DFT results

Within r2SCAN+rVV10, NEt3 adsorbed on Si(100)-(2×1), with one H on each dimer atom (molecularly adsorbed at 0.85 per nm²) (remark: not checked against measurements) is found to have an adsorption energy (negative if bound) of -0.38 eV.
Within GGA-PBEsol, wurtzite-structure AlN containing 16.7 at.% zinc and 16.7 at.% silicon relative to total cations ((0001)-oriented film at +3% biaxial strain, single Al₃₂Zn₈Si₈N₄₈ special quasirandom structure) (remark: the same calculation in r2SCAN+rVV10 missed its lab check) is found to have a kt^2 of 11.1 %.
Within r2SCAN+rVV10, the reaction Si-CH3 + HCl → Si-Cl + CH4 of one molecule with one Si-CH3 bond in amorphous organosilicate dielectric (SiCOH) averaging 0.67 methyl groups per silicon atom (simulated as Si₂₇C₁₈O₄₅H₅₄) (one representative 1.85 Å Si–C bond, first shell of attacked Si: 3 O + 1 C, of leaving C: 3 H + 1 Si at 108°, 112° and 113° from the bond, values at the reaction saddle point) (remark: the glass is a bond-switching model) is found to have an imaginary frequency ωi of the unstable mode in an otherwise rigid glass of 264 cm^-1, a separation between the Si under attack and the departing C of 2.13 Å, a d(Si–Cl) between the attacked atom and the Cl from the molecule of 3.25 Å, a Cl(molecule)–H(transferred) distance of 2.47 Å and a distance of the transferred hydrogen atom from the leaving carbon atom of 1.13 Å.
An O atom (bonded to 3 In and 1 Zn; 3.48 Å from the defect) at an O vacancy (charge +2; the missing O was bonded to 2 In and 2 Zn; nearest metals Zn at 2.1 Å, In at 2.3 Å, In at 2.5 Å, Zn at 3.0 Å and Zn at 3.1 Å) in amorphous In-Zn oxide (In:Zn = 1:1) was studied in LAK on r2SCAN geometries (remark: such values missed their lab check; a learned potential made the glass; the sign means little, as η is near 1), where its ¹⁷O C_Q equals -1.70 MHz.
N₂H₄ on acac-precovered Rh(111) (1.9 acac/nm²) (1.57 nm² cell, acac: acetylacetonate) was studied in rev-vdW-DF2, where its net atoms-in-molecules (AIM) charge of the adsorbate equals 0.40 e, its adsorption-induced work function shift Δφ equals -0.42 eV and its highest harmonic wavenumber of the adsorbate equals 3367 cm^-1.
Within HSE06-D3(BJ)//r2SCAN+rVV10, the reaction Al* + 3 F* + 3 Sn(acac)2(g) → Al vacancy + Al(acac)3(g) + 3 SnF(acac)(g) at a top Al atom (originally bonded to 3 O and 3 F) on fluorinated α-Al₂O₃(0001), θ(F) = 15.3 nm⁻² (surface area of 1.37 nm² per cell) (remark: r2SCAN+rVV10 missed its lab check on which materials etch) is found to have an overall reaction energy, normalised to the number of atoms removed of 2.74 eV.
ClF₃ adsorbed on the clean Ru(0001) surface (coverage 0.99 per nm², reacted: split into Cl (on Ru) and 3 × F (on Ru), 3 Cl-F bonds opened) was studied in rev-vdW-DF2, where its shortest Cl_ads–Ru_surf bond distance equals 2.46 Å.
Within GGA-PBEsol, the band of the N-H stretch of weakly hydrogen-bonded NH bonded to two Si (one mode per cell) at the reacting site after the step N-H* + Si(nPr)Cl3 → N-Si(nPr)Cl2* + HCl on β-Si₃N₄(0001) covered with NH₂ (6.0 nm⁻²) and NH (6.0 nm⁻²) (in-plane cell area of 1.5 nm²) (remark: the product may have lower forms) is found to have an average length of the bonds undergoing the stretching vibration of 1.031 Å.
Within ωB97M-V//ωB97X-D3(BJ), the gas-phase dissociation V(O)Me⁻ → VO⁻ + CH3 (remark: not checked against measurements) is found to have an E_diss at 0 K of 2.44 eV.
Within transition-state theory on r2SCAN+rVV10 (no better than guessing on published processes), the initial uptake of (benzene)(1,3-cyclohexadiene)ruthenium after the inhibitor butanethiol (100 Pa; a full layer wherever it stays) on bare TiN(100) versus amorphous SiO2 with 4.1 OH per nm² (precursor at 10 Pa) (remark: this method missed its lab check on sticking probabilities; first steps on ideal surfaces, not a film's selectivity; one patch of a glass that a learned potential made; the limits are for a further step that takes 1 s or no time; the slab has a lower form; this approach missed its lab check on selectivity; uptake on SiO2 may be too low; uptake on TiN(100) may be too low) is found to have a lower limit of log10 of the uptake rate on TiN(100) over that on SiO₂ at 150 °C of -65.9, a lower limit of log10 of the uptake rate on TiN(100) over that on SiO₂ at 250 °C of -53.2, a lower limit of log10 of the uptake rate on TiN(100) over that on SiO₂ at 350 °C of -44.6, an upper limit of lg(R_TiN(100)/R_SiO₂) at T = 150 °C of -63.2, an upper limit of lg(R_TiN(100)/R_SiO₂) at T = 250 °C of -48.4 and an upper limit of lg(R_TiN(100)/R_SiO₂) at T = 350 °C of -38.3.
Within PBE0-D3(BJ)//ωB97X-D3(BJ), the gas-phase EI fragmentation pathway RuCl(OH) + e⁻ → [RuCl]⁺ + OH + 2e⁻ (remark: not checked against measurements) is found to have a thermochemical threshold Eth(0 K) of 11.89 eV.
SiBrCl₂(ads) → SiBrCl(ads) + Cl(ads) on Si-terminated tetragonal MoSi₂(112) was studied in r2SCAN+rVV10//rev-vdW-DF2 (remark: the same calculation in rev-vdW-DF2 missed its lab check; the saddle is mainly another motion than the bond's breaking), where its transition-state energy relative to the adsorbed reactant equals 0.23 eV.